Simulation summary

Within HSE06 hybrid DFT, WNi2Ag [P4/mmm] is found to have a density of states N(E) averaged over approximately E_F ± 0.2 eV of 0.389 states/eV per atom and an average v_F of 6.259 10⁵ m/s. Within PBEsol on HSE06 bands + SOC, GaAlN2 [R-3m] (sheared by +1.5% between the [0001] and [1-100] axes) is found to have an isotropic average of the electron mobility at T = 300 K of 564.6 cm²/Vs. Measurements on Al0.5Ga0.5N (alloy, P63mc) find an electron mobility of 74 cm²/(V s) (film, 4.4e+18 carriers per cm³, n-type, Si-In co-doped). Within DFT (PBEsol), AlGe2Sb [I-42d] (ε_biax = +1.6% in the (001) plane) is found to have a lowest ω_opt(Γ) (< 0 if imaginary) of 58.48 cm-1. Within DFT (PBEsol), Cs2SrZnBr6 [Fm-3m] is found to have an electron effective mass of 0.31 m0. Within HSE06 hybrid DFT, VMnAl2 [F-43m] (-3% axial strain in the [110] direction) is found to have a lowest ω_opt(Γ) (< 0 if imaginary) of 172.1 cm-1. WPdNi2Ge2 [P4mm] was studied in r2SCAN meta-GGA, where its formation energy per atom equals -0.10 eV atom⁻¹. Ga2Al2PN3 [R3m] was studied in DFT (PBEsol), where its volume equals 12.8 Å³ per atom. Within DFT (PBEsol), SrSnP2O8 [C2/m] (remark: doubtful) is found to have a m_h* (harmonic average over directions) of 2.060 m0.